Calculations on an O atom (bonded to 1 In, 1 Ga and 2 Zn at 1.84 to 2.39 Å) in amorphous phase of In-Ga-Zn-O with 2:1:2 cation stoichiometry (defect-free, quenched sample 6) with r²SCAN with semicore states (remark: such values missed their lab check; a learned potential made the glass) yield a ¹⁷O quadrupolar coupling constant C_Q of 4.26 MHz.
Calculations on an O atom (bonded to 1 Ga and 2 Zn; 2.87 Å from the defect) at an O vacancy (charge +2; the missing O was bonded to 2 In and 2 Zn; nearest metals In at 1.8 Å, Zn at 2.0 Å, Zn at 2.3 Å, In at 3.0 Å and Ga at 3.3 Å) in amorphous phase of In-Ga-Zn-O with 2:3:1 cation stoichiometry with r²SCAN (remark: such values missed their lab check; a learned potential made the glass) yield a ¹⁷O quadrupolar coupling constant C_Q of 4.71 MHz and a η (EFG) of 0.60.
Calculations on an O atom (bonded to 1 In and 2 Ga; 3.25 Å from the defect) at interstitial H (charge -1; as H on metal; nearest metals In at 1.8 Å, In at 2.0 Å, In at 3.0 Å, In at 3.4 Å and Ga at 3.5 Å) in amorphous In-Ga oxide (In:Ga = 2:1) with LAK on r²SCAN geometries (remark: such values missed their lab check; a learned potential made the glass; usually not the lowest form at this charge; includes a lasting rearrangement of the glass) yield a ¹⁷O quadrupolar coupling constant C_Q of 4.67 MHz.
Calculations on an O atom (bonded to 2 Ga and 1 Zn at 1.79 to 2.01 Å) in amorphous Ga-Zn oxide (Ga:Zn = 2:1) (defect-free, quenched sample 7) with r²SCAN with semicore states (remark: such values missed their lab check; a learned potential made the glass) yield a ¹⁷O quadrupolar coupling constant C_Q of -4.43 MHz.
Calculations on an O atom (bonded to 1 In and 3 Zn at 1.94 to 2.11 Å) in amorphous oxide of In and Zn in the atomic ratio 1:3 (defect-free, quenched sample 5) with r²SCAN with semicore states (remark: such values missed their lab check; a learned potential made the glass) yield a ¹⁷O quadrupolar coupling constant C_Q of 0.66 MHz.
With HSE06 on r²SCAN geometries, we obtain for an O atom (bonded to 2 In and 1 Zn; 2.86 Å from the defect) at an O vacancy (charge 0; the missing O was bonded to 3 In and 1 Zn; nearest metals In at 1.6 Å, Zn at 1.8 Å, In at 2.0 Å, In at 2.9 Å and In at 3.7 Å) in amorphous oxide of In and Zn in the atomic ratio 2:1 (remark: such values missed their lab check; a learned potential made the glass; includes a lasting rearrangement of the glass) a ¹⁷O quadrupolar coupling constant C_Q of 4.04 MHz.
With LAK on r²SCAN geometries, we obtain for an O atom (bonded to 2 In and 2 Zn; 3.40 Å from the defect) at interstitial H (charge -1; as a hydroxyl; nearest metals In at 2.4 Å, Zn at 2.5 Å, Zn at 2.5 Å, In at 2.6 Å and Zn at 3.4 Å) in amorphous oxide of In and Zn in the atomic ratio 1:2 (remark: such values missed their lab check; a learned potential made the glass; it may ionize in a larger cell; metals trap two of the electrons, and in HSE06 such forms are almost never as stable as charge +1) a ¹⁷O quadrupolar coupling constant C_Q of 2.28 MHz.
With r²SCAN, we obtain for an O atom (bonded to 2 In and 2 Zn; 3.03 Å from the defect) at an O vacancy (charge +2; the missing O was bonded to 4 Zn; nearest metals Zn at 2.2 Å, Zn at 2.2 Å, Zn at 2.3 Å, Zn at 2.6 Å and In at 2.9 Å) in amorphous oxide of In and Zn in the atomic ratio 1:5 (remark: such values missed their lab check; a learned potential made the glass) a ¹⁷O quadrupolar coupling constant C_Q of -1.34 MHz and a η (EFG) of 0.82.
Calculations on an O atom (bonded to 2 In and 1 Zn; 3.66 Å from the defect) at an O vacancy with one H 3.6 Å away (charge -1; as H on metal; the missing O was bonded to 2 In and 1 Ga; the metals nearest to the vacant site are Zn at 1.5 Å, In at 1.9 Å, Zn at 2.1 Å, Zn at 2.6 Å and Ga at 3.0 Å) in a-InGaZnO$_{4}$ obtained at a quenching rate of 270 K ps⁻¹ with r²SCAN (remark: such values missed their lab check; a learned potential made the glass; metals trap two of the electrons, and in HSE06 such forms are almost never as stable as charge +1; includes a lasting rearrangement of the glass) yield a ¹⁷O quadrupolar coupling constant C_Q of 4.99 MHz and a η (EFG) of 0.48.
With LAK on r²SCAN geometries, we obtain for an O atom (bonded to 2 Ga and 1 Zn; 3.71 Å from the defect) at interstitial H (charge +1; as a hydroxyl; nearest metals Ga at 2.4 Å, Ga at 2.4 Å, Ga at 2.8 Å, Zn at 3.0 Å and Ga at 3.1 Å) in amorphous phase of In-Ga-Zn-O with 1:4:1 cation stoichiometry (remark: such values missed their lab check; a learned potential made the glass) a ¹⁷O quadrupolar coupling constant C_Q of 4.89 MHz.
With r²SCAN, we obtain for an O atom (bonded to 3 In and 1 Ga; 3.22 Å from the defect) at interstitial H (charge +1; as a hydroxyl; nearest metals Ga at 2.3 Å, In at 2.4 Å, In at 2.6 Å, Ga at 2.7 Å and In at 2.9 Å) in amorphous In-Ga oxide (In:Ga = 1:2) (remark: such values missed their lab check; a learned potential made the glass; the sign means little, as η is near 1) a ¹⁷O quadrupolar coupling constant C_Q of 1.54 MHz and a η (EFG) of 0.95.
With HSE06 on r²SCAN geometries, we obtain for an O atom (bonded to 1 In and 2 Ga; 3.30 Å from the defect) at an O vacancy with two H 3.9 and 4.1 Å away (charge 0; as two H on metals; the missing O was bonded to 3 Ga; the metals nearest to the vacant site are Ga at 2.1 Å, Ga at 2.1 Å, Ga at 2.8 Å, Ga at 2.9 Å and Ga at 2.9 Å) in amorphous oxide of In and Ga in the atomic ratio 1:5 (remark: such values missed their lab check; a learned potential made the glass; includes a lasting rearrangement of the glass) a ¹⁷O quadrupolar coupling constant C_Q of 5.37 MHz.
With r²SCAN, we obtain for an O atom (bonded to 2 Ga and 1 Zn; 3.14 Å from the defect) at an O vacancy holding one H (charge -1; as H on metal; the missing O was bonded to 2 Ga and 1 Zn; nearest metals Ga at 1.2 Å, Ga at 1.8 Å, Zn at 2.1 Å, Ga at 3.4 Å and Ga at 3.7 Å) in amorphous oxide of Ga and Zn in the atomic ratio 1:1 (remark: such values missed their lab check; a learned potential made the glass; metals trap two of the electrons) a ¹⁷O quadrupolar coupling constant C_Q of 6.20 MHz and a η (EFG) of 0.44.
With LAK on r²SCAN geometries, we obtain for an O atom (bonded to 1 In, 1 Ga and 1 Zn; 3.61 Å from the defect) at an O vacancy with two H 3.6 and 3.9 Å away (charge +2; as one H on metal and a hydroxyl; the missing O was bonded to 1 In and 3 Zn; the metals nearest to the vacant site are Zn at 1.7 Å, Zn at 2.2 Å, Zn at 2.2 Å, In at 2.5 Å and Zn at 3.0 Å) in amorphous In-Ga-Zn oxide (In:Ga:Zn = 2:1:3) (remark: such values missed their lab check; a learned potential made the glass) a ¹⁷O quadrupolar coupling constant C_Q of 4.00 MHz.
Calculations on an O atom (bonded to 3 In at 2.04 to 2.22 Å) in amorphous phase of In-Ga-Zn-O with 4:1:1 cation stoichiometry (defect-free, quenched sample 7) with LAK on r²SCAN geometries (remark: such values missed their lab check; a learned potential made the glass) yield a ¹⁷O quadrupolar coupling constant C_Q of 4.65 MHz.
Calculations on an O atom (bonded to 3 In; 3.56 Å from the defect) at an O vacancy (charge 0; the missing O was bonded to 3 In and 1 Zn; nearest metals Zn at 1.6 Å, In at 2.0 Å, In at 2.0 Å, In at 2.9 Å and In at 3.1 Å) in amorphous oxide of In and Zn in the atomic ratio 1:1 with HSE06 on r²SCAN geometries (remark: such values missed their lab check; a learned potential made the glass) yield a ¹⁷O quadrupolar coupling constant C_Q of 5.94 MHz.